{"compound": "amorphous-phase Ga2O3", "system": "Ga atom (bonded to 4 O; 3.66 Å from the defect) at an O vacancy (charge +2; the missing O was bonded to 3 Ga; nearest metals Ga at 2.2 Å, Ga at 2.5 Å, Ga at 2.5 Å, Ga at 3.0 Å and Ga at 3.6 Å)", "method": "DFT (r2SCAN)", "remark": "such values missed their lab check; a learned potential made the glass; the sign means little, as η is near 1", "quadrupole coupling C_Q of ⁷¹Ga [MHz]": -15.9, "field-gradient asymmetry η": 0.96}
{"compound": "the aqueous equilibrium [Co(H2O)6]²⁺ + C9H6NO⁻ ⇌ [Co(C9H6NO)(H2O)4]⁺ + 2 H2O", "system": "ligand, in any protonation state: 8-hydroxyquinolinate", "method": "LC-ωPBE-D3(BJ)/SMD//B3LYP-D4 with no outer waters", "remark": "the same calculation in ωB97M-V/SMD missed its lab check; the method's mean absolute error on like measurements is 10.4 log units", "log10 of the binding constant at 25 °C": 18.7}
{"compound": "surface reaction SiH2I2(ad) → SiHI2(ad) + H(ad) on the Si termination of tetragonal WSi2(112) in the presence of preadsorbed Si (14.5 atoms per nm²)", "system": "lateral cell area: 1.24 nm²", "method": "RPBE//rev-vdW-DF2", "remark": "not checked against measurements; the surface itself rearranges; the layer rearranges into a lower form than its reference; an adsorbed state may be short-lived; the search may have missed a lower arrangement of the layer", "reaction energy (each species adsorbed separately) [eV]": -1.22}
{"compound": "monoclinic HfO2(001) surface after amination, with 3.8 bridging NH2 per nm² and 3.8 bridging OH per nm²", "system": "band of the bend of OH bonded to two Hf (the higher in wavenumber of 2 such; 3 modes per cell) at the reacting site before the step N-H* + HfCl4 → N-HfCl3* + HCl, A_cell = 1.1 nm²", "method": "r²SCAN+rVV10", "remark": "such values missed their lab check in r2SCAN+rVV10", "harmonic wavenumber (intensity-weighted mean) [cm-1]": 1212, "harmonic wavenumber with D in place of H [cm-1]": 875}
{"compound": "diamond (C)", "system": "point defect Os_C, charge -1, spin 1/2, about C3v symmetry, nucleus: C with 4 C at 1.54 to 1.56 Å, 3.08 Å from the atom with the most spin, mean of 3 alike", "method": "hybrid DFT (HSE06)", "isotropic ¹³C hyperfine coupling a [MHz]": 13.5, "axial ¹³C hyperfine coupling b (A∥ = a + 2b) [MHz]": 0.56, "net spin on the atom (in its Voronoi cell) [electrons]": 0.006, "net s spin on the atom (in its PAW sphere) [electrons]": 0.002, "net p spin on the atom (in its PAW sphere) [electrons]": 0.001}
{"compound": "amorphous In-Ga-Zn-O (In:Ga:Zn = 3:2:1)", "system": "O atom (bonded to 1 In and 2 Ga; 2.62 Å from the defect) at an O vacancy holding one H (charge -1; as H on metal; the missing O was bonded to 2 In and 2 Ga; nearest metals Ga at 1.7 Å, Ga at 1.9 Å, In at 2.9 Å, In at 3.4 Å and In at 3.4 Å)", "method": "DFT (r2SCAN)", "remark": "such values missed their lab check; a learned potential made the glass; it may ionize in a larger cell; metals trap two of the electrons, and in HSE06 such forms are almost never as stable as charge +1; includes a lasting rearrangement of the glass", "quadrupole coupling C_Q of ¹⁷O [MHz]": 5.88, "field-gradient asymmetry η": 0.19}
{"compound": "clean GaAs(001) beta2(2x4)", "system": "neutral Mg atom on Ga's site, lateral cell area of 2.55 nm²", "method": "r²SCAN+rVV10", "remark": "this method missed its lab check; a carrier lies partly on the slab's underside; may include the trapping of the dopant's carrier", "segregation energy from the sixth atomic layer to the second atomic layer (a fourfold site) (negative if favourable) [eV]": 0.05, "segregation energy from the sixth atomic layer to the second atomic layer (a threefold site) (negative if favourable) [eV]": -0.27, "segregation energy from the sixth atomic layer to the fourth atomic layer (negative if favourable) [eV]": -0.31}
{"compound": "bare (10-10)-oriented β-Si3N4 surface", "system": "Cl atom (in BCl2; bonded to B; one of 2 alike) of reacted BCl3 (split into BCl2 (on N) and Cl (on Si)), adsorbed at a surface density of 0.76 × 10¹⁴ per cm²", "method": "r²SCAN ΔSCF on r²SCAN+rVV10 geometries", "remark": "its lab check passed, but had no case like this; other products may be lower", "core-level Cl 2p3/2 binding energy (from the vacuum level of the adsorbate-free surface, calibrated to one measured line) [eV]": 205.38}
{"compound": "gaseous Nb(NtBu)Br2", "system": "name: dibromo(tert-butylimido)niobium", "method": "binary-encounter-Bethe (BEB) theory on G0W0 levels//ωB97X-D3(BJ)", "remark": "not checked against measurements", "electron-impact ionization rate coefficient (Maxwellian electrons, kT = 2 eV) [m³/s]": 8.7e-16, "electron-impact ionization rate coefficient (Maxwellian electrons, kT = 3 eV) [m³/s]": 6.8e-15, "electron-impact ionization rate coefficient (Maxwellian electrons, kT = 5 eV) [m³/s]": 4.2e-14, "electron-impact ionization rate coefficient (Maxwellian electrons, kT = 10 eV) [m³/s]": 2.1e-13}
{"compound": "amorphous In-Ga-Zn-O (In:Ga:Zn = 2:1:1)", "system": "O atom (bonded to 4 In; 3.11 Å from the defect) at an O vacancy with one H 2.6 Å away (charge -1; as H on metal; the missing O was bonded to 3 In; the metals nearest to the vacant site are In at 1.7 Å, In at 1.8 Å, In at 2.3 Å, In at 3.1 Å and Ga at 3.4 Å)", "method": "LAK on r²SCAN geometries", "remark": "such values missed their lab check; a learned potential made the glass; it may ionize in a larger cell; metals trap two of the electrons, and in HSE06 such forms are almost never as stable as charge +1", "quadrupole coupling C_Q of ¹⁷O [MHz]": 2.53}
{"compound": "baddeleyite (ZrO2)", "system": "point defect N_i, μ_tot(q = -2) = 1 μB, μ_tot(q = -3) = 0 μB", "method": "DD-r²SCAN", "remark": "one charge is never the lowest (negative U); the carrier changes its orbital on the way; the host also self-traps holes; such barriers missed their lab check, and real ones can be far lower", "Marcus capture barrier (hole capture at charge -3) [eV]": 0.35}
{"compound": "Nb", "space_group": "Im-3m", "system": "interstitial Li", "method": "optB86b-vdW on r²SCAN geometries", "remark": "not checked against measurements", "solution energy (against bulk Li) [eV]": 3.53}
{"compound": "α-cristobalite SiO2(101) with 4.9 single silanols per nm²", "system": "band of the C-C stretch of CH3 bonded to C (one mode per cell) at the reacting site after the step Hf-O-H* + ZnEt2 → Hf-O-ZnEt* + C2H6 (earlier: HfCl4 binds at O-H and loses Cl as HCl, then H2O replaces the grafted group's Cl with OH, releasing HCl (three times)), 1.6 nm² cell", "method": "DFT-PBEsol", "remark": "another conformer than in r2SCAN+rVV10; the product may have lower forms", "mean length of the stretching bonds [Å]": 1.528}
{"compound": "amorphous oxide of In and Ga in the atomic ratio 1:2", "system": "O atom (neighbours Ga at 1.80 Å (which has 4 O), Ga at 1.86 Å (5 O), In at 2.33 Å (6 O); 2.6 Å from the defect) at an O vacancy (charge 0; the missing O was bonded to 3 Ga; nearest metals Ga at 1.6 Å, Ga at 2.0 Å, Ga at 2.1 Å, In at 3.3 Å and Ga at 3.4 Å), spectral broadening 1 eV, measured ZnO peak used as the energy calibration standard", "method": "r²SCAN with half a core hole", "remark": "not checked against measurements; a learned potential made the glass; includes a lasting rearrangement of the glass", "peak cross-section of the O K-edge absorption (1st of 2 peaks) [Mb]": 0.97, "peak cross-section of the O K-edge absorption (2nd of 2 peaks) [Mb]": 0.95}
{"compound": "the reaction Ti(cyclo[CCHCHCHCH])(Cp)* → Ti(Cp)* + cyclo[CCHCHCHCH]* on N/Ti-terminated TiN(100)", "method": "RPBE//rev-vdW-DF2", "remark": "this method puts whole depositions too far uphill", "reaction energy (each species adsorbed separately) [eV]": 1.51}
{"compound": "amorphous InGaZnO4 cooled from the melt at 3 K/ps", "system": "O atom (bonded to 2 In and 1 Ga; 3.90 Å from the defect) at interstitial H (charge -1; as H on metal; nearest metals In at 1.8 Å, Zn at 2.5 Å, Ga at 2.9 Å, In at 3.1 Å and Ga at 3.1 Å)", "method": "DFT (r2SCAN)", "remark": "such values missed their lab check; a learned potential made the glass; usually not the lowest form at this charge; includes a lasting rearrangement of the glass", "quadrupole coupling C_Q of ¹⁷O [MHz]": 4.10, "field-gradient asymmetry η": 0.39}
{"compound": "palladium (111) surface, bare before adsorption, with 7.6 × 10¹⁴ F atoms/cm² adsorbed", "system": "reaction 1/2 F2(g) → F(surface), A = 0.79 nm² per surface cell", "method": "r²SCAN+rVV10", "remark": "this method missed its lab check; a rebuilt layer, which a real surface needn't reach; its electronic state is in doubt; r2SCAN+rVV10's magnetism here may be an artefact", "mean reaction energy (from zero up to this coverage) [eV]": -2.38, "mean reaction energy (from 5.1 per nm² up to this coverage) [eV]": -2.22}
{"compound": "alpha-quartz GeO2", "space_group": "P3121", "system": "Al on Ge's site next to F on O's site, charge -1, spin 1/2, about C1 symmetry, nucleus: Ge with 3 O at 1.79 Å, with the most spin", "method": "hybrid DFT (HSE06)", "remark": "this charge is never the stable one; the isotropic part lacks core polarization", "isotropic ⁷³Ge hyperfine coupling a [MHz]": -862, "axial ⁷³Ge hyperfine coupling b (A∥ = a + 2b) [MHz]": -17.1}
{"compound": "GaN", "system": "(v_Ga–Be_Ga) defect complex, N↑ − N↓ equivalent to 3 μB at q = -1 and 2 μB at q = -2, higher-lying local minimum at q = -2", "method": "DD-r²SCAN", "remark": "the spin is unsure; the carrier changes its orbital on the way; from an extrapolated curve; such barriers missed their lab check, and real ones can be far lower", "classical capture barrier from the configuration-coordinate curves (electron capture at charge -1) [eV]": 0.46, "classical capture barrier from the configuration-coordinate curves (hole capture at charge -2) [eV]": 1.37}
{"compound": "HfZrO4", "space_group": "Pc", "system": "(H_i–Ta_Hf) defect complex, N↑ − N↓ equivalent to 1 μB at q = +1 and 0 μB at q = 0, higher-lying local minimum at q = +1", "method": "DFT (r2SCAN)", "remark": "one charge is never the lowest (negative U)", "mass-weighted displacement ΔQ between the charge states (+1/0) [amu^½ Å]": 4.30, "largest displacement of an atom between the charge states (+1/0) [Å]": 0.81}
{"compound": "short-circuited capacitor of tetragonal P4mm PbTiO3 (001) between a SrO-terminated SrRuO3(001) bottom electrode and a Pd(001) top electrode", "system": "17 cation planes thick, ending in TiO2, cubic perovskite SrRuO3 and fcc Pd strained to fit the film, abrupt single-domain model, polarized toward the top interface, at the interface that the polarization points toward", "method": "r²SCAN+rVV10", "remark": "not checked against measurements", "distance from the film's outermost cations to the electrode's first plane [Å]": 2.05, "buckling of the electrode's first plane [Å]": 0.00, "Bader charge of the nearer half of the electrode [e/nm²]": -0.56, "mean Bader charge of the film's outermost O [e]": -1.18, "greatest height of the film's O beyond its outermost cations [Å]": -0.16}
{"compound": "4H-SiC", "system": "(O_C–Ge_Si) defect complex, charge-state-specific ground-state geometry", "method": "DD-r²SCAN", "remark": "its two charges lie on unlike sites or axes; not checked against measurements", "transition level above valence band (+2/+1) [eV]": 1.90, "pressure coefficient of the transition level's height above the valence band (+2/+1) [meV/GPa]": 13, "pressure coefficient of the transition level's depth below the conduction band (+2/+1) [meV/GPa]": -10}
{"compound": "GaAs", "system": "(v_As–Sn_Ga) defect complex, charge-state-specific ground-state geometry", "method": "hybrid DFT (HSE06)", "lowest principal value of the elastic dipole (positive if it expands the crystal) (charge 0) [eV]": -11.5, "middle principal value of the elastic dipole (positive if it expands the crystal) (charge 0) [eV]": -2.3, "highest principal value of the elastic dipole (positive if it expands the crystal) (charge 0) [eV]": 3.7}
{"compound": "amorphous In-Ga-Zn-O (In:Ga:Zn = 2:3:1)", "system": "O atom (bonded to 1 In and 2 Ga; 2.71 Å from the defect) at interstitial H (charge +1; as a hydroxyl; nearest metals Ga at 2.5 Å, In at 2.6 Å, Ga at 2.7 Å, In at 2.9 Å and Ga at 2.9 Å)", "method": "LAK on r²SCAN geometries", "remark": "such values missed their lab check; a learned potential made the glass", "quadrupole coupling C_Q of ¹⁷O [MHz]": 4.93}
{"compound": "HF2⁻-mediated Hf–O bond scission in the HfO2 model cluster Hf(OH)3-OHf(OH)3 in water", "system": "4 extra explicit H2O, [etchant] = 1 M, incoming ligand coordinates to the metal first", "method": "B3LYP-D4/C-PCM", "remark": "this method missed its lab check; the metal has fewer neighbors than in many solids, so may react far more easily than its film; the metal may hold too few waters; ωB97M-V's barriers on metals are below measured ones; forms with a further bridge, which can be much lower, were left out", "Gibbs energy rise at 25 °C (between the two points that set ωB97M-V's barrier) [kJ/mol]": 58.4}
{"compound": "BH2 adsorbate on Ir(111) precovered with acetylacetonate (acac) at an areal density of 3.1 nm⁻²", "system": "1.61 nm² cell, acac: acetylacetonate", "method": "optB88-vdW//rev-vdW-DF2", "remark": "the same calculation in rev-vdW-DF2 missed its lab check on clean surfaces; the layer rearranges into a lower form than its reference; an adsorbed state may be short-lived; the layer has a lower arrangement that the search missed; the search may have missed a lower arrangement of the layer; the clean surface's cell may differ in width", "change in adsorption energy from the clean surface (positive if weaker) [eV]": 0.35}
{"compound": "InP", "space_group": "F-43m", "system": "interstitial beryllium at the 90° Shockley partial with an phosphorus core, Burgers vector 1/6⟨112⟩, line along ⟨110⟩, glide plane (111), core structure: glide set, with the double-period reconstruction, one defect per 16.7 Å of line", "method": "HSE06 on r²SCAN geometries", "remark": "not checked against measurements", "most stable charge state (at the core, Fermi level at mid-gap) [e]": 0.00, "most stable charge state (in the bulk, Fermi level at mid-gap) [e]": 2, "transition level above the bulk valence band (0/-2, at the core) [eV]": 0.76}
{"compound": "Ta(CH3O)5* → Ta(CH3O)4* + CH3O* on TaN(10-11) (ε phase, N-term.)", "method": "rev-vdW-DF2", "remark": "this method puts whole depositions too far uphill", "reaction energy (each species adsorbed separately) [eV]": -1.35}
{"compound": "the gas-phase protolysis SiBr3I + HI → SiBr2I2 + HBr", "method": "ωB97M-V//ωB97X-D3(BJ)", "Eckart tunneling factor at the highest transition state (100 °C)": 1.1, "Eckart tunneling factor at the highest transition state (200 °C)": 1.1, "Eckart tunneling factor at the highest transition state (300 °C)": 1.1, "Eckart tunneling factor at the highest transition state (400 °C)": 1}
{"compound": "Al(C2H5)2 + Ti(CH3)Cl3 → Al(C2H5)2Cl + Ti(CH3)Cl2 reaction with all species adsorbed on Al-terminated Al3Ti(110)", "method": "RPBE//rev-vdW-DF2", "remark": "this method puts whole depositions too far uphill", "reaction energy (each species adsorbed separately) [eV]": 0.31}
{"compound": "Si2CN4", "space_group": "Aea2", "system": "Zr on C's site, with the pure elements as reservoirs", "method": "rev-vdW-DF2 with HSE06 band edges", "remark": "not converged with the cell's size; not checked against measurements", "formation energy with Fermi level in mid gap [eV]": -0.23, "most stable charge with Fermi level in mid gap [e]": 0.00}
{"compound": "amorphous In-Ga-Zn-O (In:Ga:Zn = 10:1:1)", "system": "In atom (neighbours O at 2.11, 2.17, 2.20 and 2.26 Å; H at 1.92 Å; nearest metal In at 3.16 Å; 1.92 Å from the defect) at interstitial H (charge -1; as H on metal; nearest metals In at 1.9 Å, In at 2.0 Å, Zn at 2.5 Å, In at 3.0 Å and In at 3.6 Å)", "method": "HSE06 ΔSCF on r²SCAN geometries", "remark": "not checked against measurements; a learned potential made the glass; usually not the lowest form at this charge; without the cell's charged background, about 0.2 eV higher per unit of positive charge", "core-level In 3d binding-energy shift (relative to its element's mean in the defect-free film) [eV]": 0.27}